Calculated properties

| Compound | Symmetry | System | Theory | Remark | Result |
|---|---|---|---|---|---|
| LiTaI6 | C2/m | - | PBE0 | - | calculated band gap 2.18 eV |
| Ba2MnZn2As2O2 | I4/mmm | collinear AFM, moments changing sign from one (101) plane to the next | r2SCAN | - | net moment 0.00 μB per atom |
| NiGeO3 | R-3 | - | PBEsol | - | volume 9.6 Å³ per atom |
| uranium nickel phosphide (UNi2P2) | P4/nmm | - | HSE06 | doubtful | volume 14.3 Å³ per atom |
| dialuminum trisulfide | I41md | - | PBEsol | - | elastic Debye temperature 347.7 K |
| cesium ruthenium iodide (Cs2RuI6) | Fm-3m | - | r2SCAN | - | energy of formation -1.04 eV per atom |
| cesium thallium chloride (Cs2TlCl5) | I4mm | -0.75% strain applied along the [110] axis | HLE16 | - | mean electron mass 1.31 electron masses |
| molybdenum aluminum silicide (Mo6AlSi) | P4/mmm | - | PET-OMAD-S (machine-learned potential) | - | volume 14.9 Å³ per atom |
| Mo2RhAg5 intermetallic | Amm2 | - | r2SCAN | - | volume 16.4 Å³ per atom |
| Pb6SSe4Te | P3m1 | - | PET-OMat-S (machine-learned potential) | - | bulk modulus 43 GPa |
| C10H8Br2F2N2Pt | P-1 | at 0.5 GPa | r2SCAN+D3(BJ) | - | volume 11.7 Å³ per atom |
| VNi2 intermetallic | I4/mmm | - | r2SCAN | - | density of states within about 0.2 eV of the Fermi level 0.616 states/eV per atom; mean Fermi velocity 2.764 10⁵ m/s |